Simulation summary

* Cu1 Ge2 Mg1 O6 [C2/c]: r²SCAN axial strain εa (%) at a volume strain of 1% 0.41, percent change in lattice parameter b per 1% change in volume 0.36, percent c-axis strain at 1% volumetric strain 0.39
* matlockite-type strontium fluorochloride [P4/nmm]: r²SCAN axial strain εa (%) at a volume strain of 1% 0.31, percent c-axis strain at 1% volumetric strain 0.38
* scheelite-type potassium periodate: r²SCAN axial strain εa (%) at a volume strain of 1% 0.31, percent c-axis strain at 1% volumetric strain 0.38
* Ba5 N5 P1 [C2/m]: r²SCAN axial strain εa (%) at a volume strain of 1% 0.23, percent change in lattice parameter b per 1% change in volume 0.15, percent c-axis strain at 1% volumetric strain 0.59
* Ba3 O12 Sr1 Ti4 [I4mm]: r²SCAN axial strain εa (%) at a volume strain of 1% 0.13, percent c-axis strain at 1% volumetric strain 0.75
* Ag6 S8 Ta1 V1 [P-4m2]: r2SCAN+rVV10 axial strain εa (%) at a volume strain of 1% 0.33, percent c-axis strain at 1% volumetric strain 0.34
* Ba1 O1 Sb2 Sr3 [I4mm]: r2SCAN+rVV10 axial strain εa (%) at a volume strain of 1% 0.27, percent c-axis strain at 1% volumetric strain 0.46
* Ge3Sb2O9 [P63/m]: r2SCAN+rVV10 axial strain εa (%) at a volume strain of 1% 0.26, percent c-axis strain at 1% volumetric strain 0.48
* As1 B2 P1 [I-42d]: r²SCAN axial strain εa (%) at a volume strain of 1% 0.34, percent c-axis strain at 1% volumetric strain 0.33
* CdI2-type titanium ditelluride: r2SCAN+rVV10 axial strain εa (%) at a volume strain of 1% 0.17, percent c-axis strain at 1% volumetric strain 0.65
* Ce2 F4 Se1 [R-3m]: r2SCAN+U axial strain εa (%) at a volume strain of 1% 0.28, percent c-axis strain at 1% volumetric strain 0.43
* anti-ThCr2Si2-type Gd2BiO2: r²SCAN axial strain εa (%) at a volume strain of 1% 0.27, percent c-axis strain at 1% volumetric strain 0.46